Calculated properties

| compound | case | method | remark | initial-state Ga 1s binding-energy shift (relative to its element's mean in the defect-free film) [eV] | initial-state Ga 1s binding-energy shift (relative to the same atom without the defect) [eV] |
|---|---|---|---|---|---|
| a-InGaZnO4 cooled at a rate of 3 × 10¹² K/s | Ga atom (bonded to 4 O; 3.46 Å from the defect) at interstitial H (charge +1; as a hydroxyl; nearest metals In at 2.5 Å, In at 2.7 Å, In at 2.7 Å, Zn at 2.7 Å and Ga at 2.7 Å) | r2SCAN | not checked against measurements; a learned potential made the glass; without the cell's charged background, about 0.2 eV higher per unit of positive charge; with the core hole its sign may differ | 0.45 | 0.05 |